Within r²SCAN-L, ScTi2InC (space group P4/mmm) is found to have a D(E) averaged from about 0.4 eV below to about 0.4 eV above EF of 0.699 states/eV per atom.

HfMn5O6 (space group P-6) was studied in HSE (remark: not the ground state), where its D(E) averaged from about 0.4 eV below to about 0.4 eV above EF equals 0.097 states/eV per atom, its spin polarization near the Fermi level equals -70.60 %, its maximum local spin moment equals 4.462 μB and its E_mix (ref. HfO and MnO, both P-62m) equals -117.1 meV per atom.

A Cd(Cu) center (site 3 of 3) in Cu2C3S3 (space group P-1) (1 in 8) was studied in SCAN+rVV10 (remark: doubtful: the average over energy may be far from the value at the Fermi level itself, and can even change the other way), where its D(E) averaged from about 0.4 eV below to about 0.4 eV above EF equals 0.141 states/eV per atom.

A neutral Va(Zn) center in NiCu6Zn (space group P4/mmm) (32-atom cell) was studied in AM05, where its D(E) averaged from about 0.4 eV below to about 0.4 eV above EF equals 0.394 states/eV per atom.

A neutral Sb vacancy in Pt5SnSb (space group P4/mmm) (28-atom cell) was studied in HISS, where its D(E) averaged from about 0.4 eV below to about 0.4 eV above EF equals 0.248 states/eV per atom.

MgPt5P (space group P4/mmm) was studied in DFT-LDA, where its D(E) averaged from about 0.4 eV below to about 0.4 eV above EF equals 0.419 states/eV per atom.

Within HSE, Ni6AuCu2Sn3 (space group I4/mmm) is found to have a D(E) averaged from about 0.4 eV below to about 0.4 eV above EF of 0.370 states/eV per atom.

A neutral Va(C) center (site 2 of 3) in Hf4MoC5 (space group R-3m) (30-atom cell) was studied in HSE, where its D(E) averaged from about 0.4 eV below to about 0.4 eV above EF equals 0.225 states/eV per atom.

Within HSE, Ni5GaAs (space group P4/mmm) is found to have a D(E) averaged from about 0.4 eV below to about 0.4 eV above EF of 0.154 states/eV per atom.

Within HSE, Ag substituting for Pd in SrPdP (space group P213) (1 in 8) is found to have a D(E) averaged from about 0.4 eV below to about 0.4 eV above EF of 0.305 states/eV per atom.

L12 NbCo3 (space group Pm-3m) was studied in r²SCAN, where its D(E) averaged from about 0.4 eV below to about 0.4 eV above EF equals 0.835 states/eV per atom.

InGa (space group Cmmm) was studied in DFT-LDA, where its D(E) averaged from about 0.4 eV below to about 0.4 eV above EF equals 0.423 states/eV per atom.

Within PBEsol+D3, Sr2AgCu3Sb4 (space group C222) is found to have a D(E) averaged from about 0.4 eV below to about 0.4 eV above EF of 0.309 states/eV per atom.

Within r²SCAN+SOC, a Zn(Rh) center (12-fold site) in Rh2Al5 (space group P63/mmc) (1 in 8) is found to have a D(E) averaged from about 0.4 eV below to about 0.4 eV above EF of 0.242 states/eV per atom.

A Ga(Pt) center in L12-ordered CoPt3 (16.7% Ga) was studied in WC, where its D(E) averaged from about 0.4 eV below to about 0.4 eV above EF equals 1.193 states/eV per atom, its spin polarization near the Fermi level equals -48.91 %, its net spin magnetisation per cell equals 4.329 μB and its maximum local spin moment equals 1.670 μB.

Within GGA-PBEsol, a Mg(Ti) center (6-fold site) in titanium aluminum carbide 312 (Ti3AlC2) (space group P63/mmc) (1 in 24) is found to have a D(E) averaged from about 0.4 eV below to about 0.4 eV above EF of 0.317 states/eV per atom.